First-principles data

With LDA, we obtain for ordered Cs₂.₅Rb₀.₅AuGe₄ (Pm) an enthalpy of mixing ΔH_mix from the Pmmn end members Rb₃AuGe₄ and Cs₃AuGe₄ of 0.564 meV per atom.